Simulation summary

Co4Cu(10-11) slab (No. 166), film 6.4 angstroms in thickness by DFT-r2SCAN -> work function 4.4 eV
fluorite-type PtSn2, titanium replacing tin (Ti_Sn), on 1 of 16 sublattice sites by DFT-r2SCAN -> lattice constant a 6.452 Å, mean distance from the doped site to its 4 nearest neighbours 2.670 Å, change in volume per atom -1.511 %